With r2SCAN+rVV10, we obtain for the (111) facet of 3C-SiC (remark: may be polar) a surface formation energy of 4.48 J/m². In experiments on SiC (phase not stated), the mean surface energy is 2.8 J/m² (ceramic).
Calculations on ZrRu₆P₄ (space group P6̄m2) with r²SCAN yield a current spin polarization (I_maj − I_min)/(I_maj + I_min) of 0.00 %, an ω_p,min over all directions of 2.16 eV, a largest principal value of the plasma frequency tensor of 3.92 eV, a ρ × λ of 22.0 10⁻¹⁶ Ω m², a best-axis resistivity scaling figure of merit ρ_0 × λ of 12.4 10⁻¹⁶ Ω m² and a resistivity × electron MFP, worst axis of 36.0 10⁻¹⁶ Ω m².
With HSE06, we obtain for LaSnO (space group R3̄m) a formation energy from the elements of -2.17 eV/atom.
With r²SCAN, we obtain for perovskite LaPdO₃ a B_0 of 174 GPa.
Calculations on Ta5B6 (space group Cmmm) with r2SCAN, for the best-conducting or the mean polarisation (remark: above a zero of ε1 at 2.51 eV that is too damped to count) yield an energy of the lowest-lying plasmon mode for the most conducting or the mean polarization of 23.55 eV.
Calculations on Cu₂BeSiS₄ (space group I4̄2m) with r²SCAN yield a r2SCAN-BTE phonon thermal conductivity at 300 K, maximised over all directions of 10.45 W/mK.
Calculations on 2Ha-TaSe₂ with rev-vdW-DF2 yield a formation energy from the elements of -0.81 eV/atom.
Calculations on Lu₂MoO₆ (space group C2/c) with HSE06 (remark: without LO-TO splitting) yield a top zone-centre optical mode of 908 cm^-1.
With vdW-DF-cx, we obtain for Ge₂AsS₂ (space group C2/m) a D_calc of 4.33 g/cm3, an energy above the convex hull of competing phases of 134 meV atom⁻¹ and a DOS at E_F of 0.29 per eV per atom.
With r²SCAN, we obtain for the (411) facet of Ti₄Ga₅ (space group I4/mmm) a surface formation energy of 1.71 J/m².
With r²SCAN, we obtain for the (0001) surface of Co2Al (space group P-3m1) a surface formation energy of 2.44 J/m².
Calculations on the (310) surface of Sc5BS4 (space group I4/m) with r²SCAN yield a vacuum work function of 3.04 eV.
Calculations on Pd₄Cu₃Al₂ (space group P3̄m1) with r²SCAN yield a formation energy from the elements of -0.54 eV/atom.
Calculations on HfTe₂ (space group P3̄m1) with r²SCAN yield a current spin polarization (I_maj − I_min)/(I_maj + I_min) of 0.00 %, an ω_p,min over all directions of 1.13 eV, a largest principal value of the plasma frequency tensor of 2.47 eV, a ρ × λ of 56.8 10⁻¹⁶ Ω m², a best-axis resistivity scaling figure of merit ρ_0 × λ of 43.1 10⁻¹⁶ Ω m² and a resistivity × electron MFP, worst axis of 156.4 10⁻¹⁶ Ω m².
Calculations on Ge(OH)Br (space group P1̄) with r2SCAN+rVV10 yield a D_calc of 3.98 g/cm3, an energy above the convex hull of competing phases of 47 meV atom⁻¹ and a crystal binding energy relative to isolated atoms of 3.61 eV/atom.
Calculations on CaGa₄O₇ (space group C2/c) with r²SCAN yield an aa component of the lattice thermal conductivity tensor at 300 K (BTE with r2SCAN force constants) of 6.02 W/mK, a b-axis κ_l at T = 300 K obtained by solving the BTE with the r²SCAN functional of 6.07 W/mK, a κ_ph ∥ c (300 K, BTE, r2SCAN) of 9.22 W/mK, a phonon mean free path at which the normalized cumulative κ_L reaches 0.5 (BTE with r2SCAN, T = 300 K) of 40.5 nm, an isotopically pure average lattice thermal conductivity at 300 K (r2SCAN, BTE) of 7.25 W/mK and a proportion of heat-carrying phonon scattering due to four-phonon interactions in an r2SCAN BTE calculation at 300 K of 8.7 %.
Calculations on Rb2NaVOF5 (space group I4mm) with r2SCAN+U yield a D_calc of 3.96 g/cm3 and an energy above the convex hull of competing phases of -34 meV atom⁻¹.
Calculations on ZrPd2Cu (space group I4/mmm) with r²SCAN yield an atomic volume of 15.5 Å^3/atom.
Calculations on Zr₅Te₆ (space group P3̄m1) with r2SCAN, with independent particles yield an extinction coefficient k of the film at 365 nm of 1.46 and a real part of the film's complex refractive index at 365 nm of 2.57.
With r²SCAN, we obtain for RbZnAuS₂ (space group Cmme) a r2SCAN-BTE phonon thermal conductivity at 300 K, maximised over all directions of 1.22 W/mK.
Calculations on Ba₂Cu(AsO₄)₂ (space group C2/m) with r²SCAN yield a largest local moment of 0.67 Bohr magnetons, a magnetization of 0.00 T and an energetic preference for ferromagnetism over the lowest-lying alternative ordering of -14 meV per magnetic atom.
With r²SCAN, we obtain for Ga₂SnTe (space group I4̄2d) an aa component of the lattice thermal conductivity tensor at 300 K (BTE with r2SCAN force constants) of 9.19 W/mK, a b-axis κ_l at T = 300 K obtained by solving the BTE with the r²SCAN functional of 9.19 W/mK, a κ_ph ∥ c (300 K, BTE, r2SCAN) of 8.18 W/mK, a phonon mean free path at which the normalized cumulative κ_L reaches 0.5 (BTE with r2SCAN, T = 300 K) of 155.2 nm, an isotopically pure average lattice thermal conductivity at 300 K (r2SCAN, BTE) of 9.02 W/mK and a proportion of heat-carrying phonon scattering due to four-phonon interactions in an r2SCAN BTE calculation at 300 K of 12.5 %.
Calculations on HgSiSb₂ (space group I4̄2d) with HSE06 (remark: without spin-orbit coupling) yield a calculated bandgap energy of 0.10 eV.
With HSE06 with spin-orbit coupling, we obtain for chalcopyrite BeSiAs₂ an E_g,dir − E_g (HSE06+SOC) of 0.01 eV and a HSE06 band gap reduction due to spin-orbit coupling of 0.11 eV.
With HSE06, we obtain for WMo₂O₆ (space group P2₁/c) a formation energy from the elements of -1.90 eV/atom.
With r2SCAN+rVV10, we obtain for Ga5P3Se3 (space group Cc) an atomic volume of 22.1 Å^3/atom.
With r2SCAN+rVV10, we obtain for Sr₄GeAs₄ (space group P4̄3n) a B_0 of 48 GPa.
With full matrix elements in PBEsol, on HSE06's bands, we obtain for diamond cubic Si (space group Fd3̄m) a μ_e from full e–ph matrix elements of 1500 cm2/V·s.
With r²SCAN, we obtain for the (301̄) facet of Sc₅Co₂ (space group C2/c) (no spin) a surface formation energy of 1.37 J/m².
Calculations on CsBe2(BO3)F2 (space group R32) with r2SCANh yield an ε(0) of 4.9.
With HSEsol, we obtain for Mg₅Te₄Se (space group I4̄m2) a calculated E_g^dir of 3.03 eV, a calculated E_gap with SO coupling of 2.75 eV, a D_calc of 3.75 g/cm3 and an energy above the convex hull of competing phases of 17 meV atom⁻¹.
Calculations on Sb₃Te₂Se (space group P3̄m1) with G0W0@HSE06 with spin-orbit coupling yield a signed inversion gap at the G0W0 level (negative when bands are inverted) of -0.41 eV and a G0W0 class margin of 0.41 eV.